Computed values

crystal & system & theory & remark & lowest principal value of the elastic dipole tensor for q = -1, E$_F$ = E$_{VBM}$ (positive = expansive) [eV] & intermediate principal value of the elastic dipole tensor (positive = expansive) for charge state -1, Fermi level at the VBM [eV] & largest eigenvalue of the defect force-dipole tensor at charge -1, with the Fermi level at the valence band edge (positive when the defect expands the lattice) [eV] \\
\hline
cubic diindium trioxide & interstitial F atom (F$_\text{i}$), in the lowest form on its migration path & HSE06 & not checked against measurements & 4.5 & 8.7 & 8.7 \\